At the HSE level, InMoF6 [Fm-3m] shows a largest sphere-integrated Mo moment magnitude of 1.77 μB.
According to HSE, Cr1 Cs1 K2 O4 [I-42m, no. 121] has a largest sphere-integrated Cr moment magnitude of 0.78 μB.
At the HSE level, Ni2 Se6 Ta1 [C2/m, no. 12] shows a largest sphere-integrated Ni moment magnitude of 0.81 μB, a largest sphere-integrated Ta moment magnitude of 0.23 μB and a largest sphere-integrated Se moment magnitude of 0.15 μB.
According to HSE, SrFe4Am3O12 [Pm] has a largest sphere-integrated Am moment magnitude of 5.38 μB and a largest sphere-integrated Fe moment magnitude of 3.96 μB.
At the HSE level, KLi2TiCl6 [P-1] shows a largest sphere-integrated Ti moment magnitude of 0.83 μB.
According to HSE, Mn1 O6 Sb1 Zn2 [P1, no. 1] has a largest sphere-integrated Mn moment magnitude of 3.33 μB.
At the HSE level, F8 H2 K2 Rh1 [P21/c, no. 14] shows a largest sphere-integrated Rh moment magnitude of 0.60 μB.
According to HSE, MnPO4·H2O [C2/c] has a largest sphere-integrated Mn moment magnitude of 3.33 μB.